DFT results

Formula; Space group; Case; Theory; Remark; FWHM at 0 K of the luminescence from hole capture by a centre of charge 0 [eV]
monoclinic HfO2; P21/c; P on O's site, on the O site with 3 Hf neighbours at a mean 2.08 Å, net spin 0 μB at charge +1 and 1 μB at charge 0; r2SCAN; "it has rearranged away from the named sites; a lower electronic state was found; one charge is never the lowest (negative U); the host also self-traps holes; such values missed their lab check"; 0.43